According to HISS, interstitial Si near the interface of SiO2 on Si3N4 (6.6 Å into the amorphous Si3N4 from interface 2, bonded to 4 N at charge +4, bonded to 1 H + 2 N + 1 Si at charge -2) (remark: one site in one model; a metastable level in HSE06; includes a wider rearrangement of the stack; the defect moves or rebonds away from this site; not converged with the cell's size; its depth differs with its charge; the same calculation in HSE06 missed its lab check) has an E(0/-1) − EV, with EV of amorphous Si3N4 of 4.09 eV and an E(-1/-2) − EV, with EV of amorphous Si3N4 of 3.58 eV.